Simulation summary

Within r2SCAN meta-GGA, AlPdPtZr in F-43m is found to have an interband imaginary permittivity ε″ at 3 eV of 6.9 and an interband imaginary permittivity ε″ at 5 eV of 13.

Al2CaSr in Amm2 was studied in r2SCAN meta-GGA, where its unscreened plasma frequency equals 3.32 eV, its rms Fermi velocity ⟨v_F²⟩^(1/2) equals 4.55 ×10⁵ m/s, its product of resistivity and mean free path equals 21.4 ×10⁻¹⁶ Ω m², its ħω_p,min equals 2.64 eV, its largest principal value of ωp equals 3.63 eV and its ρλ product along the best axis equals 17.7 ×10⁻¹⁶ Ω m².

Mn3O8Sr2Y in P4/mmm was studied in r2SCAN+U, where its density of states at the Fermi energy equals 0.10 per eV per atom.

Within r2SCAN meta-GGA, F4H2RbTl in I422 is found to have a ΔEf of -2.12 eV atom⁻¹.